Simulation summary

r2SCAN run on PbSiGe2 in P3m1, (11-20) facet, thickness t = 6.3 Å finished: vacuum work function = 5.04 eV
r2SCAN run on CdZn2Te3 in I-4m2, (100) facet, thickness t = 4.4 Å finished: ionization potential (IP) = 5.53 eV